{"compound": "the gas-phase ion-pair formation e⁻ + GaMe2(iBu) → GaMe(iBu)⁺ + CH3⁻ + e⁻", "method": "ωB97M-V//ωB97X-D3(BJ)", "remark": "not checked against measurements", "thermochemical threshold energy at 0 K [eV]": 8.80}
{"compound": "the gas-phase ion-pair formation e⁻ + TeH(vinyl) → Te(vinyl)⁺ + H⁻ + e⁻", "method": "PBE0-D3(BJ)//ωB97X-D3(BJ)", "remark": "not checked against measurements", "thermochemical threshold energy at 0 K [eV]": 10.21}
{"compound": "the gas-phase dissociative electron attachment e⁻ + MoOCl(NMe2) → MoCl(NMe2)⁻ + O", "method": "PBE0-D3(BJ)//ωB97X-D3(BJ)", "remark": "not checked against measurements; a ground state's spin is unsure", "thermochemical threshold energy at 0 K [eV]": 5.24}
{"compound": "dissociative ionization of gaseous SnH2(OH2) by electron impact to give SnH2 + H2O⁺ + 2 e⁻", "method": "r2SCAN-D4//ωB97X-D3(BJ)", "remark": "not checked against measurements", "thermochemical threshold energy at 0 K [eV]": 12.91}